Calculated properties

When (0001)-oriented wurtzite Al0.67Sc0.33N between shorted (111)-oriented platinum electrodes (8 cation planes thick, ordered alloy with zigzag chains of the rarer cation, fcc Pt strained to fit the film, abrupt single-domain model, polarized from bottom to top, with one added H atom in the layer of cation plane 3 from the bottom, one per 55 Å², neutral cell) is calculated with r²SCAN+rVV10 (remark: not checked against measurements), the formation energy of the added H (relative to H2 at 0 K, uncorrected) is 0.46 eV, the number of electrons that the defect gives the bottom electrode's own atoms (Bader) is 0.19, the number of electrons that the defect gives the top electrode's own atoms (Bader) is 0.10 and the Bader charge of the added H is 0.36 e.